Computed values

Within r2SCAN+rVV10 on rescaled PBEsol geometries, the I adatom on the (100) surface of cubic Cu (Fm-3m, no. 225) (unreconstructed vicinal (9 -1 1) face with terraces 11.4 Å across, ledges along [011] decorated with one I per 7.6 Å, each binding to 2 Cu in the edge row and 1 Cu at the foot of the ledge) (remark: not checked against measurements) is found to have an energy relative to the most stable terrace site of 0.08 eV.
The F adatom on the (110) surface of cubic NiAl (Pm-3m, no. 221) (surface: vicinal (5 4 -1) (no reconstruction), step-edge direction: [1-11], terrace width: 10.5 Å, coverage: 1 F per 9.9 Å of step, adsorption site: step, coordination: 1 step-edge Al) was studied in r2SCAN+rVV10 on rescaled PBEsol geometries (remark: not checked against measurements), where its energy relative to the most stable terrace site equals -0.66 eV.
The H adatom on the (111) surface of cubic Co (Fm-3m, no. 225) (hcp-hollow adsorption of H midway between close-packed steps (type B, triangular microfacet), 3-fold coordinated by terrace Co, H–H spacing 7.3 Å in the step direction, unreconstructed vicinal (332) with 11.3 Å terraces) was studied in RPBE on rescaled PBEsol geometries (remark: not checked against measurements), where its energy relative to the most stable terrace site equals 0.02 eV.